DFT results

Compound	Space group	Theory	Result
tetragonal Y2Cu4Ga3Al	P-4m2	DFT-r2SCAN	spectral width of the indefinite-permittivity range 0.00 eV; absorptive part ε_2 of the interband dielectric function averaged from 800 to 2500 nm 29
La4BiAs2Te	P2/m	r2SCAN+rVV10	shear elastic modulus 37.2 GPa; E-modulus 93.5 GPa; ν 0.26; ρ 6.74 g/cm³; inverse volume compressibility 64.4 GPa; A^U 1.4
Hf3Ir5	Cmmm	DFT-r2SCAN	R at λ = 450 nm 49 %; R at λ = 550 nm 54 %; R at λ = 633 nm 54 %; R at λ = 650 nm 54 %
tetragonal HfIrPdZn	I-4m2	DFT-r2SCAN	magnitude of the Pd quadrupole coupling constant 68.7 MHz; highest Pd NQR frequency 20.6 MHz; principal component of the electric field gradient at the zinc site -0.77 ×10²¹ V/m²; EFG asymmetry parameter η at the Zn site 0.00; magnitude of the Zn quadrupole coupling constant 2.28 MHz; highest Zn NQR frequency 0.685 MHz
SrY2Se3	Immm	r2SCAN+rVV10	interband contribution to ε_2 at 3 eV 0.92; interband contribution to ε_2 at 5 eV 6.8
orthorhombic CsGdBeS3	Cmcm	DFT-HSE06	calculated direct band gap 3.59 eV
trigonal Ni10SnP3	P-3m1	DFT-r2SCAN	n(Ni 3d) per atom summed over filled states 8.9; occupied Ni 3d band centre relative to E_F -2.31 eV; n(Sn 5s) per atom summed over filled states 1.5; occupied Sn 5s band centre relative to E_F -9.00 eV; n(Sn 5p) per atom summed over filled states 3.1; occupied Sn 5p band centre relative to E_F -4.60 eV
YSc2Te4	Cmcm	r2SCAN+rVV10	D(E_F) 0.54 per eV per atom